Simulation summary

According to DFT-HSE06, a C vacancy near the interface of SiO2 on the polar faces of 4H-SiC (model 3) (3.8 Å into the 4H-SiC from interface 1, the Si face, (0001), of 4H-SiC against SiO2, at a site bonded to 4 Si) (remark: one site in one model; this method missed its lab check; includes rebonding) has a Franck–Condon level for 0 → -1 above the valence band top of 4H-SiC of 3.27 eV, a lattice relaxation energy following the vertical 0 → -1 transition of 0.59 eV, a Franck–Condon level for -1 → 0 above the valence band top of 4H-SiC of 1.94 eV, a lattice relaxation energy following the vertical -1 → 0 transition of 0.75 eV and a ΔQ (0/-1) of 2.3 amu^½ Å.